First-principles data

Compound; Symmetry; Case; Functional; Remark; Result
monoclinic P21/c HfO₂ doped with 12.5% Ce on the cation sites; -; εxx = εyy = 0% referred to the polar phase's (001) plane, this phase's own lowest-energy orientation, one SQS realization, Hf₂₈Ce₄O₆₄; GGA-PBEsol; not checked against measurements; "smallest of the three pseudocubic lattice parameters 5.071 angstrom; intermediate pseudo-cubic cell parameter 5.266 angstrom; long-axis lattice parameter of the pseudocubic cell 5.313 angstrom"
B-doped layered hexagonal AlN (8.33% of cation sites, layers held flat); -; zero pressure, one Al₄₄B₄N₄₈ SQS; r²SCAN+rVV10; -; "average Bader charge of Al 2.52 e; average Bader charge of B 2.26 e; average Bader charge of N -2.50 e"
OH/NH-covered β-Si₃N₄(0001), with 6.0 OH nm⁻² and 6.0 NH nm⁻²; -; "reaction EtOH → OEt* + H* (by O-H scission, opening one of the surface's Si-N bonds; EtOH = ethanol), 1.50 nm² periodic slab model"; ωB97M-V//r²SCAN+rVV10; "r2SCAN+rVV10 missed its lab check on barriers; the slab has a lower form"; "energy barrier with respect to the adsorbed state 2.41 eV; apparent barrier (transition state vs. separated reactants) 1.65 eV"
cristobalite-like GeSe₂; #122; substitutional Cr on the Ge site; r²SCAN+rVV10 with HSE06 band edges; "such peaks were too low in GaN; this method missed its lab check on levels"; luminescence band maximum for radiative capture of a hole by the defect with charge -1 0.88 eV
CaMgSi₂O₆ glass; -; reaction Si-O + H2O → Si-OH + H-O of one molecule with one Si-O bond, at one 1.62 Å bond picked as typical, with the attacked Si bonded to 4 O, and the leaving O to 1 Si and 2 Ca at angles of 94° and 108° to the bond, at the transition state; r²SCAN+rVV10; "a learned potential made the glass; other bonds change too; the highest of 2 saddles; a higher saddle may lie on the way"; "ν_imag (rest of the glass frozen) 767 cm⁻¹; Si–O distance for the scissile bond (attacked to departing atom) 1.70 angstrom; distance between the attacked Si and the O of the molecule 2.24 angstrom; interatomic distance between the reacting molecule's O and the migrating H 1.37 angstrom; distance between the leaving O and the transferred H 1.12 angstrom"
anatase-phase TiO₂ in which 1 Be and 2 Ta replace Ti atoms in a cell of 16 formula units; -; most stable configuration found, fully relaxed cell, P1 symmetry, ideal anatase axes with a ≤ b; LDA; "the same calculation in r2SCAN+rVV10 missed its lab check; the cell is polar, so this may be a frozen ferroelectric's response"; "soft-mode frequency ωs in the a direction 245 cm⁻¹; frequency of the b-polarised soft phonon 253 cm⁻¹; frequency of the soft mode polarized along c 338 cm⁻¹; soft-mode fraction of the ionic dielectric constant along a 0.09; relative weight of the soft mode in the phonon part of the permittivity (E ∥ b) 0.18; Δε_soft/ε_ion along c 0.19"
H interstitial in 2:1:3 (In:Ga:Zn) amorphous In-Ga-Zn oxide; -; structure 1, 162 atoms per cell; HSE06 (relaxed in HSE06); "a learned potential made the glass; the activation energy is too high, to judge by measurements"; Em (long-range, from the deepest site), q = +1 1.49 eV
loss of one O atom from adsorbed MoO₂Br₂ to the Mo(110) surface, leaving MoOBr₂* and O*, at an oxygen precoverage of 10.7 atoms per nm²; -; periodic surface cell of 1.12 square nanometres; harmonic transition-state theory on rev-vdW-DF2; "this method missed its lab check on clean surfaces' barriers; the layer rearranges into a higher form than its reference, and a lower one may exist; it may split as it lands; the layer has a lower arrangement that the search missed; the saddle has no imaginary mode on a rigid slab; an earlier saddle may be higher; may be too fast, as any rise to the separated fragments isn't counted"; "log10(k1/s⁻¹), forward step, T = 200 °C 5.7; log10(k1/s⁻¹), forward step, T = 300 °C 6.9; log10(k1/s⁻¹), forward step, T = 400 °C 7.7"